Computed values

clean bixbyite In2O3(111) surface, surface O atom (bonded to 4 In; 1.8 Å below the surface's top heavy atom; one of 12 alike); r2SCAN+rVV10; shortest O–In bond length: 2.15 Å; d_max(O–In): 2.28 Å